Simulation summary

CuCd2InS4 [I-42m] / GGA-PBEsol / enthalpy of formation: -0.57 eV atom⁻¹
Mg₂ScZn [I4/mmm], substitutional Ta on the Sc site, substituted fraction x = 1/10 / HSE / density of states within about 0.4 eV of the Fermi energy: 0.371 states/eV per atom
MnCoCdSi [P4mm] / GGA-PBEsol / v_L (polycrystal): 5.632 km s⁻¹ / transverse elastic wave velocity in the polycrystal: 3.104 km s⁻¹ / Debye temperature Θ_D from the average sound velocity: 439.1 K
hexagonal Y₂O₃ [P3̄m1], substitutional H on the O site (6-fold site), doped with 3.7% hydrogen / LDA / cell spin magnetic moment: 0.926 Bohr magnetons / maximum site-projected spin moment: 0.097 Bohr magnetons
PtPdNi3 [C2/m], Ag substituting for Pd, 1 in 6 / r²SCAN / substitution energy: 0.50 eV
rock-salt GaN [Fm3̄m], substitutional Pt on the Ga site, substituted fraction x = 1/27 / HSE / computed largest energy gap near the Fermi level: 1.834 eV / computed energy separation between the highest filled and lowest empty states: 0.000 eV [experiment: undoped GaN (hexagonal, P63mc): band gap 3.5 eV (0 K)]
ordered Cd₀.₂₅Zn₀.₇₅S₀.₂₅Te₀.₇₅ [Cm] / HSE / lattice parameter a: 7.452 angstrom / length of lattice vector b: 4.305 angstrom / cell length c: 14.21 angstrom / ρ: 5.353 g/cm3 / mean nearest-neighbour distance: 2.565 angstrom / average bond length from S to its 4 closest atoms: 2.536 angstrom
Ti₃MoAl₂ [P3̄m1], (101̄0) facet, film 3.9 angstroms in thickness / GGA-PBEsol / surface formation energy: 2.40 J m⁻²
CaPdCuGa2 [I-4m2], (100) surface, 8.5 Å film / GGA-PBEsol / electron work function: 3.85 eV
Ca₃CuN₂O [P4/mmm], (1 1 0) facet, film 4.9 angstroms in thickness / r²SCAN+rVV10 / surface formation energy: 0.89 J m⁻²
CaV₂O₅ [P2₁/m], substitutional Bi on the Ca site, substituted fraction x = 1/4 / HSE / computed largest energy gap near the Fermi level: 2.300 eV / computed energy separation between the highest filled and lowest empty states: 0.000 eV
Y₂Ir₄RhB₄ [Fmmm], substitutional Ni on the Ir site (site 1 of 2), substituted fraction x = 1/12 / r²SCAN / density of states within about 0.4 eV of the Fermi energy: 0.318 states/eV per atom
ordered Mg₀.₇₅Hg₀.₂₅Se [Pmn2₁], substitutional Zn on the Hg site, substituted fraction x = 1/4 / HSE / lattice parameter a: 8.468 angstrom / length of lattice vector b: 7.335 angstrom / cell length c: 6.882 angstrom / mean dopant-site bond length (CN = 4): 2.499 angstrom / change in cell volume per atom: -1.441 %
Y₃Ru₂Zn [P4/mmm], (1 1 0) facet, film 9.6 angstroms in thickness / HSE / electron work function: 3.55 eV
ordered TiW₀.₅Mo₀.₅C₂ [R3m], (112̄0) facet, film 6.1 angstroms in thickness / GGA-PBEsol / density of states within about 0.2 eV of the Fermi energy: 0.449 states/eV per atom
ordered In₀.₅Ga₀.₅S₀.₁₂₅Se₀.₈₇₅ [Cm], substitutional Sn on the Ga site (site 1 of 4), substituted fraction x = 1/8 / LDA (remark: doubtful) / cell spin magnetic moment: 0.000 Bohr magnetons / maximum site-projected spin moment: 0.000 Bohr magnetons
Sc₂FeIn [P4/mmm] / PET-OMat-S (machine-learned potential) (remark: without LO-TO splitting) / highest Γ-point phonon frequency: 301 cm⁻¹
BeO [P63/m], neutral H interstitial, 36-atom cell / MS2 / cell spin magnetic moment: 1 Bohr magnetons / maximum site-projected spin moment: 0.374 Bohr magnetons
Ba₂SnTe₃ [P3̄m1], (112̄0) facet, film 11.9 angstroms in thickness / HISS+SOC / IP: 4.10 eV
Ni₂AuInSb [P3m1], (112̄0) facet, film 4.2 angstroms in thickness / r²SCAN / mean nearest-neighbour distance: 2.548 angstrom / height difference between the highest and lowest nuclei in the film: 2.635 angstrom / minimum distance between any two atoms: 2.492 angstrom
Mo₃Co [Pm3̄n] / GGA-PBEsol / C44: 90.13 GPa / highest phonon frequency at q = 0 for the cell used in the calculation: 313.6 cm⁻¹ / maximum site-projected spin moment: 0.855 Bohr magnetons / VRH Poisson's ratio: 0.308 / v_L (polycrystal): 6.497 km s⁻¹ / transverse elastic wave velocity in the polycrystal: 3.420 km s⁻¹
ZrGe₃ [Cmcm], (0 0 1) facet, film 11.5 angstroms in thickness / PBEsol+D3(BJ) / electron work function: 4.36 eV
Ni₂CuAgIn₂ [Amm2] / MACE-MPA-0 (machine-learned potential) / volume: 18.0 Å³/atom
Ca4Ag3AuPb8 [I-42m] / HSE (remark: doubtful: it includes the strain energy of another functional's geometry) / enthalpy of formation: -0.32 eV atom⁻¹
CsCuS [Cmcm], (1 0 0) facet, film 7.9 angstroms in thickness / r²SCAN / surface formation energy: 0.34 J m⁻²
TiCoSi₄ [R3̄m], (112̄0) facet, film 9.0 angstroms in thickness / HSE / electron work function: 4.52 eV
SrCu₁₂ [C2/m], neutral vacancy on the Cu sublattice (10-fold site), 26-atom cell, Cu-rich growth conditions / PET-OMAD-S (machine-learned potential) / formation enthalpy: 1.19 eV
Pd₅Au₇ [C2/m], (1 0 0) facet, film 12.8 angstroms in thickness / r²SCAN+SOC (remark: doubtful: it includes the strain energy of another functional's geometry) / surface formation energy: 1.41 J m⁻²
Ba₂Mn₃As₂O₂ [I4/mmm], (1 0 0) facet, film 3.9 angstroms in thickness / HSE (remark: not the ground state) / density of states within about 0.2 eV of the Fermi energy: 0.177 states/eV per atom / spin polarization ratio near the Fermi energy: -43.09 % / maximum site-projected spin moment: 4.116 Bohr magnetons
antifluorite Li₆CoO₄, substitutional Cd on the Li site (site 2 of 2), substituted fraction x = 1/24 / GGA-PBEsol / cell spin magnetic moment: 11 Bohr magnetons / maximum site-projected spin moment: 2.316 Bohr magnetons
Cd₃Hg₃S₅Se [P1] / r²SCAN / lattice parameter a: 4.211 angstrom / length of lattice vector b: 8.415 angstrom / cell length c: 9.377 angstrom
Cd₂HgS₂Te [Imm2], (0 1 0) facet, film 12.9 angstroms in thickness / r²SCAN / surface formation energy: 0.43 J m⁻²